Rh (Fm-3m), step along [1-12] on the (110) surface, unreconstructed, one layer high, from the vicinal (11 9 -1) surface with terraces 10.9 Å wide, mean over the Rh atoms with 7 neighbours within 3.20 Å by DFT-PBEsol => z − z_bulk (z along the outward normal of the vicinal surface) -0.12 Å, average relative bond-length change Δd/d_bulk -2.1 %, centre of the occupied d band (ε_d − E_F) -2.39 eV
Cu3Pd (Pm-3m), (100) surface, L12 structure, 18.4 Å slab, relaxed in the 1×1 cell, cut between atomic planes 1.84 Å apart, with Cu outermost on one side and Cu and Pd on the other, on the side cut with Cu and Pd outermost, for the Cu atom 0.14 Å below the outermost atom by DFT-r2SCAN => outward relaxation relative to the bulk-terminated position -0.11 Å, magnitude of the lateral shift from the unrelaxed bulk position 0.00 Å, partial charge from Bader analysis 0.11 e, shortest Cu-Cu interatomic distance 2.503 Å
Ir (Fm-3m, cubic), kink in the [1-10]-directed step bounding the (110) terrace, 6-fold coordinated Ir site (neighbors within 3.25 Å) on vicinal (10 11 -2) with 10.1 Å wide terraces and a kink–kink distance of 10.8 Å, no reconstruction by DFT-PBEsol => z − z_bulk (z along the outward normal of the vicinal surface) -0.19 Å, average relative bond-length change Δd/d_bulk -3.6 %, centre of the occupied d band (ε_d − E_F) -2.79 eV
HfC (Fm-3m, cubic), (1 1 0) surface plane, 16.4 Å thick slab, relaxed (1×1) surface cell, cleaved between planes 1.64 Å apart, both surfaces terminated by Hf and C, C atom 1.51 Å below the topmost atom by DFT-r2SCAN => outward relaxation relative to the bulk-terminated position 0.08 Å, magnitude of the lateral shift from the unrelaxed bulk position 0.00 Å, partial charge from Bader analysis -2.02 e, nearest C–Hf separation 2.17 Å
CuPd (Pm-3m), (111) surface, 15.5 Å slab, relaxed in the 1×1 cell, cut between atomic planes 0.86 Å apart, with Cu outermost on one side and Pd on the other, on the side cut with Pd outermost, for the Pd atom 1.52 Å below the outermost atom by DFT-r2SCAN => outward relaxation relative to the bulk-terminated position 0.08 Å, magnitude of the lateral shift from the unrelaxed bulk position 0.00 Å, partial charge from Bader analysis -0.21 e, nearest Pd–Cu separation 2.543 Å
LiF (Fm-3m, cubic), (2 1 1) surface plane, 15.5 Å thick slab, relaxed (1×1) surface cell, cleaved between planes 0.81 Å apart, both surfaces terminated by Li and F, F atom 1.24 Å below the topmost atom by DFT-r2SCAN (remark: the clean faces are a reconstruction, which may need heat to form) => outward relaxation relative to the bulk-terminated position 0.00 Å, magnitude of the lateral shift from the unrelaxed bulk position 0.17 Å, partial charge from Bader analysis -0.90 e, nearest F–Li separation 1.734 Å
Ni3Si (Pm-3m, cubic), (1 0 0) surface plane, L12 structure, 17.3 Å slab, relaxed in the 1×1 cell, cut between atomic planes 1.73 Å apart, with Ni and Si outermost on one side and Ni on the other, on the side cut with Ni and Si outermost, for the outermost Ni atom by DFT-r2SCAN (remark: r2SCAN probably overstates the clean faces' magnetism) => outward relaxation relative to the bulk-terminated position 0.08 Å, magnitude of the lateral shift from the unrelaxed bulk position 0.00 Å, partial charge from Bader analysis -0.03 e, nearest Ni–Si separation 2.457 Å, local magnetic moment 0.00 μ_B
W (Im-3m, cubic), kink in the [1-11]-directed step bounding the (110) terrace, 13-fold coordinated W site (neighbors within 3.28 Å) on vicinal (11 7 -2) with 8.7 Å wide terraces and a kink–kink distance of 7.3 Å, no reconstruction by DFT-PBEsol => z − z_bulk (z along the outward normal of the vicinal surface) 0.00 Å, average relative bond-length change Δd/d_bulk -0.8 %, centre of the occupied d band (ε_d − E_F) -3.10 eV
NiGe (Pnma), (001) surface, MnP-type structure, axes b < a < c, 17.4 Å slab, relaxed in the 1×1 cell, cut between atomic planes 1.00 Å apart, with Ge outermost on both sides, for the outermost Ge atom by DFT-r2SCAN => outward relaxation relative to the bulk-terminated position -0.04 Å, magnitude of the lateral shift from the unrelaxed bulk position 0.01 Å, partial charge from Bader analysis 0.17 e, nearest Ge–Ni separation 2.365 Å
TiSi2 (Cmcm, orthorhombic), (0 1 0) surface plane, C49 structure, axes a < c < b, 20.3 Å slab, relaxed in the 1×1 cell, cut between atomic planes 1.57 Å apart, with Si outermost on both sides, for the Si atom 2.45 Å below the outermost atom by DFT-r2SCAN => outward relaxation relative to the bulk-terminated position 0.00 Å, magnitude of the lateral shift from the unrelaxed bulk position 0.00 Å, partial charge from Bader analysis -0.44 e, shortest Si-Si interatomic distance 2.507 Å
PtSi (Pnma, orthorhombic), (0 0 1) surface plane, MnP-type lattice, b < a < c, 17.9 Å slab in a relaxed 1×1 cell, cleavage between atomic planes with 0.98 Å separation, both surfaces ending in Si, the Pt atom 1.29 Å deeper than the outermost atom by DFT-r2SCAN (remark: in r2SCAN the structure is unstable, or nearly so, even before it's strained) => outward relaxation relative to the bulk-terminated position 0.07 Å, magnitude of the lateral shift from the unrelaxed bulk position 0.03 Å, partial charge from Bader analysis -1.11 e, nearest Pt–Si separation 2.42 Å
TiN (Fm-3m, cubic), densely packed B-step with triangular microfacets on the Ti termination of the (111) surface, 1 ML step without reconstruction, from vicinal (553) (w_terrace = 11.2 Å), 2nd most stable step-edge termination at mid-range μ in PBEsol, CN_min = 2 (Ti), ΔN_N = −0.33 per period referenced to bulk and terraces, site average over 3-coordinate Ti, neighbour cutoff 2.53 Å by DFT-PBEsol => z − z_bulk (z along the outward normal of the vicinal surface) -0.06 Å, average relative bond-length change Δd/d_bulk -3.2 %, centre of the occupied d band (ε_d − E_F) -2.41 eV
SiO2 (P3121, trigonal), (10-10) surface plane, α-quartz structure, 17.0 Å slab, relaxed in the 1×1 cell, a corrugated cut whose sides interlock by 1.15 Å, with O outermost on both sides, on one of the slab's two faces, for the O atom 1.23 Å below the outermost atom by DFT-r2SCAN (remark: the slab may have begun to change phase, so it may depend on the thickness; may depend on the slab's thickness) => outward relaxation relative to the bulk-terminated position 0.96 Å, magnitude of the lateral shift from the unrelaxed bulk position 0.96 Å, partial charge from Bader analysis -1.63 e, nearest O–Si separation 1.611 Å
Co (P63/mmc), step along [0001] on the (10-10) surface, unreconstructed, terrace ending in a close pair of planes, one layer high, from the vicinal (6-1-50) surface with terraces 13.5 Å wide, second lowest-energy edge termination in PBEsol, whose least coordinated atom is Co with 5 neighbours, mean over the Co atoms with 10 neighbours within 2.92 Å by DFT-PBEsol => z − z_bulk (z along the outward normal of the vicinal surface) 0.02 Å, average relative bond-length change Δd/d_bulk -0.3 %, centre of the occupied d band (ε_d − E_F) -2.11 eV, local magnetic moment 1.66 μ_B